Computed values

| Crystal | Space group | Case | experiment | Theory | Remark | Result |
|---|---|---|---|---|---|---|
| ZnInGaTe4 | C2 | - | - | PET-MAD-S 1.6 (machine-learned potential) | - | energy of mixing from ZnIn2Te4 and ZnGa2Te4 in the I-4 structure 1.210 meV/atom |
| InGaNAs | P3m1 | - | - | DFT-PBE | - | volume 19.7 Å³/atom |
| hexagonal Mn3Ga | P6_3/mmc | - | ordered moment 2.4 μB (D0_19, for Mn) | DFT-PBEsol | not the ground state; doubtful: the run may have ended in a false, metastable or unconverged electronic or spin state | density of states within about 0.2 eV of the Fermi level 1.593 states/eV per atom; spin polarisation near the Fermi level 60.32 %; largest spin moment on one atom 1.111 μB |
| CrFeNi4S8 | F-43m | - | - | DFT-PBEsol | - | volume 14.4 Å³/atom |
| HfTi3N4 | C2/m | O substituting for N (next to 2 Hf and 4 Ti), 25% O | - | DFT-PBEsol | - | density of states within about 0.4 eV of the Fermi level 0.393 states/eV per atom |
| InSbSe3 | - | neutral vacant In site in a sheet, 35-atom host supercell, chemical potentials taken from the elemental phases | - | SevenNet-0 (machine-learned potential) | - | formation energy 2.22 eV |
| Sn2AsBr | Pmn2_1 | - | - | rev-vdW-DF2 | without LO-TO splitting | highest zone-center phonon 209 cm-1 |
| ordered Mg0.5Zn0.5O | Pmn2_1 | (100) face, 4.9-Å-thick slab | - | DFT-PBEsol | - | mean distance to the nearest neighbour 1.903 Å; distance between the film's outermost nuclei 3.285 Å; shortest distance between two atoms 1.869 Å |
| TaW2Mo | Cmm2 | (010) face, 4.5-Å-thick slab | - | DFT-PBEsol | - | work function 4.68 eV |
| cotunnite-type CaH2 | - | (100) face, 14.8-Å-thick slab | - | r²SCAN+D4 | - | surface energy 0.69 J/m2 |
| ordered MoS1.5Se0.5 | C2/m | nanosheet, 1L | - | DFT (LDA) | doubtful | electron affinity 3.85 eV |
| Mg2Zn2SiGeS8 | C2/m | neutral vacant S site (next to 1 Mg, 1 Si and 2 Zn), 28-site supercell | - | DFT (LDA) | - | theoretical gap between filled and empty levels 0.000 eV |
| Ni2AsBi | P-6m2 | - | - | DFT-PBEsol | - | lattice constant a 3.806 Å; lattice constant c 5.230 Å; density 10.15 g/cm³; mean distance to the nearest neighbour 2.464 Å; shortest distance between two atoms 2.369 Å |
| HgCd2S2Se | P3m1 | - | - | HSE06+D3(BJ) | - | theoretical widest gap near the Fermi level 1.176 eV; theoretical gap between filled and empty levels 1.176 eV |
| Cu3In2AlO6 | C2/m | (010) surface, 9.6 Å film | - | DFT-PBE | - | theoretical smallest direct gap 0.304 eV |
| Pd | - | Pt substitutional, 1 out of 27 | - | optB88-vdW | doubtful: it includes the strain energy of another functional's geometry | substitution energy -0.10 eV |